With transition-state theory on rev-vdW-DF2//r2SCAN+rVV10, we obtain for the reaction O-MoCl4* + H2O + H2O → O-MoCl3(OH)* + HCl + H2O (co-reactant's ligand exchange; following O-H* + MoCl5 → O-MoCl4* + HCl; the grafted Mo is bonded to one O of the surface) on α-cristobalite SiO2(101) terminated by 4.9 non-geminal single silanol groups per nm² (1.63 nm² surface cell) (remark: r2SCAN+rVV10 missed its lab check on barriers; the products lie above the transition state; the saddle may be that of another motion) a log10 of the rate constant in s⁻¹ from an intermediate at 100 °C of 3.3, a log10 of the rate constant in s⁻¹ from an intermediate at 200 °C of 5.7, a log10 of the rate constant in s⁻¹ from an intermediate at 300 °C of 7.2 and a log10 of the rate constant in s⁻¹ from an intermediate at 400 °C of 8.4.
Calculations on the reaction GeH3* → GeH2* + H* (decomposition of an adsorbed fragment; the group's H moves to a surface Ge atom that is bonded to its site, and its Ge atom bonds to a surface Ge atom that is bonded to its site) at neighbouring atoms of two dimers in one row (Ge-GeH3 and Ge-H) on otherwise clean germanium (001)-(2×1) surface (2.56 nm² surface cell) with transition-state theory on RPBE//r2SCAN+rVV10 (remark: r2SCAN+rVV10 missed its lab check on barriers; a state with two lone dangling bonds may have a lower, spin-polarized form) yield a log10 of the rate constant in s⁻¹ at 300 °C of 7.3, a log10 of the rate constant in s⁻¹ at 400 °C of 8.0 and a log10 of the rate constant in s⁻¹ at 500 °C of 8.6.
Calculations on the reaction Si-H* + SiHCl3 → Si-Cl* + SiH2Cl2 (ligand's swap with surface hydrogen) on H-saturated Si(100)-2×1 (two H per dimer, one on each Si) (1.18 nm² supercell) with transition-state theory on rev-vdW-DF2//r2SCAN+rVV10 (remark: not checked against measurements) yield a log_10 k(300 °C) for barrier crossing by the adsorbed reactant (k in s⁻¹) of 0.1 and a log_10 k(400 °C) for barrier crossing by the adsorbed reactant (k in s⁻¹) of 2.0.
With transition-state theory on HSE06-D3(BJ)//r2SCAN+rVV10, we obtain for the ligand transfer F* + SiHCl(CH3)2 → Cl* + SiHF(CH3)2, which hands Cl to a top Al atom (originally bonded to 3 O and 3 F) on F-terminated α-Al2O3(0001) (15.3 F/nm²) (1.37 nm² surface cell) (remark: r2SCAN+rVV10 missed its lab check on barriers; a surface atom is also pulled from its site) a base-10 logarithm of the forward rate constant in s⁻¹ at 150 °C, with the adsorbed state as the initial state of -21.3, a base-10 logarithm of the forward rate constant in s⁻¹ at 250 °C, with the adsorbed state as the initial state of -14.8 and a base-10 logarithm of the forward rate constant in s⁻¹ at 350 °C, with the adsorbed state as the initial state of -10.3.